{"compound": "polar orthorhombic Hf₀.₅Zr₀.₅O₂ with Si substituting for 6.25% of the cations", "system": "(111) epitaxial film, biaxial strain of -2%, alloy modelled by one Hf₁₅Zr₁₅Si₂O₆₄ SQS, spatially uniform switching where the spacer layers turn polar and the polar layers turn into spacers", "method": "DFT-LDA", "remark": "not checked against measurements", "polarization switching barrier [meV per formula unit]": 12.9, "ΔE between final and initial polarization states, E_final − E_initial, with dopants kept on their original sites [meV per formula unit]": -0.5, "spontaneous polarization Ps (half the switched charge along c) [μC cm⁻²]": 45.7}
{"compound": "polar orthorhombic (Pca21) ZrO₂ with Sr on 3.12% of the cation sites and compensating vacancies on 1.56% of the O sites", "system": "(111) epitaxial film, biaxial strain of -1%, alloy modelled by one Zr₃₁SrO₆₃ SQS, spatially uniform switching where the spacer layers turn polar and the polar layers turn into spacers", "method": "r²SCAN", "remark": "not checked against measurements", "polarization switching barrier [meV per formula unit]": 42.4, "ΔE between final and initial polarization states, E_final − E_initial, with dopants kept on their original sites [meV per formula unit]": 25.2, "spontaneous polarization Ps (half the switched charge along c) [μC cm⁻²]": 48.3}
{"compound": "polar orthorhombic ZrO₂ with Ti substituting for 25% of the cations", "system": "stress-free, single Zr₂₄Ti₈O₆₄ special quasirandom structure, lowest-barrier path found without constraints for polarization reversal in 32 formula units", "method": "GGA-PBEsol", "remark": "not checked against measurements; may be too low", "polarization switching barrier [meV per formula unit]": 20.4}
{"compound": "polar orthorhombic (Pca21) ZrO₂ with Mn on 3.12% of the cation sites and compensating vacancies on 1.56% of the O sites", "system": "stress-free, single Zr₃₁MnO₆₃ special quasirandom structure, lowest-barrier path found without constraints for polarization reversal in 32 formula units", "method": "HSE06 on r2SCAN+rVV10 geometries", "remark": "not checked against measurements", "polarization switching barrier [meV per formula unit]": 29.4}
{"compound": "polar orthorhombic (Pca21) Hf₀.₅Zr₀.₅O₂ with Mg on 3.12% of the cation sites and compensating vacancies on 1.56% of the O sites", "system": "(001)-oriented film at -2% epitaxial strain, biaxial, one Zr₁₆Hf₁₅MgO₆₃ special quasirandom structure, uniform switching through the Pbcm phase, oxygen ions passing through the cation planes", "method": "HSE06 on r2SCAN+rVV10 geometries", "remark": "not checked against measurements", "polarization switching barrier [meV per formula unit]": 149.4}
{"compound": "Ce-doped o-HfO₂ (Pca2₁) at 12.5% of the cation sites, with the dopants layered in successive adjacent cation planes perpendicular to b", "system": "Hf₂₈Ce₄O₆₄ cell relaxed to zero stress, spatially uniform P reversal passing through the tetragonal configuration", "method": "r²SCAN", "remark": "not checked against measurements", "polarization switching barrier [meV per formula unit]": 57.8, "ΔE between final and initial polarization states, E_final − E_initial, with dopants kept on their original sites [meV per formula unit]": -0.1, "spontaneous polarization Ps (half the switched charge along c) [μC cm⁻²]": 46.1}
{"compound": "AlN (wurtzite), La content 8.33% of cation sites", "system": "stress-free, single Al₄₄La₄N₄₈ special quasirandom structure, lowest-barrier path found without constraints for polarization reversal in 48 formula units", "method": "DFT-LDA", "remark": "not checked against measurements", "polarization switching barrier [meV per formula unit]": 60.8}
{"compound": "AlN (wurtzite), B content 8.33% of cation sites", "system": "+1% biaxially strained (0001) film, disorder represented by a single Al₄₄B₄N₄₈ SQS, concerted polarization flip through the flat-layered hexagonal structure", "method": "GGA-PBEsol", "remark": "not checked against measurements", "polarization switching barrier [meV per formula unit]": 315.7, "ΔE between final and initial polarization states, E_final − E_initial, with dopants kept on their original sites [meV per formula unit]": 0.0}
{"compound": "polar orthorhombic HfO₂ with Ti substituting for 6.25% of the cations", "system": "(111) thin film, +2% epitaxial strain, one Hf₃₀Ti₂O₆₄ SQS supercell, lowest unconstrained path found for ferroelectric switching of 32 f.u.", "method": "HSE06 on r2SCAN+rVV10 geometries", "remark": "not checked against measurements", "polarization switching barrier [meV per formula unit]": 49.8}
{"compound": "polar orthorhombic (Pca21) Hf₀.₅Zr₀.₅O₂ with Be on 6.25% of the cation sites and compensating vacancies on 3.12% of the O sites", "system": "stress-free, single Hf₁₅Zr₁₅Be₂O₆₂ special quasirandom structure, collective polarization reversal through the Pbcm intermediate with oxygen crossing the cation planes", "method": "r2SCAN+rVV10", "remark": "not checked against measurements", "polarization switching barrier [meV per formula unit]": 181.9, "ΔE between final and initial polarization states, E_final − E_initial, with dopants kept on their original sites [meV per formula unit]": 51.8, "spontaneous polarization Ps (half the switched charge along c) [μC cm⁻²]": 68.5}
{"compound": "Pca21-phase Hf₀.₅Zr₀.₅O₂ doped with 12.5% Gd and 6.25% Ti (cation-site basis) and containing 3.12% compensating O vacancies (O-site basis)", "system": "stress-free, single Hf₁₃Zr₁₃Gd₄Ti₂O₆₂ special quasirandom structure, collective polarization reversal through the Pbcm intermediate with oxygen crossing the cation planes", "method": "GGA-PBEsol", "remark": "not checked against measurements; the polar phase is strongly distorted", "polarization switching barrier [meV per formula unit]": 139.0, "ΔE between final and initial polarization states, E_final − E_initial, with dopants kept on their original sites [meV per formula unit]": 39.9, "spontaneous polarization Ps (half the switched charge along c) [μC cm⁻²]": 69.9}
{"compound": "Al₀.₆₇Sc₀.₃₃N (wurtzite), B content 8.33% of cation sites", "system": "fully relaxed, one Al₂₈Sc₁₆B₄N₄₈ SQS, uniform switching through the layered hexagonal (P6_3/mmc) structure", "method": "DFT-LDA", "remark": "not checked against measurements", "polarization switching barrier [meV per formula unit]": 81.0, "ΔE between final and initial polarization states, E_final − E_initial, with dopants kept on their original sites [meV per formula unit]": 19.5}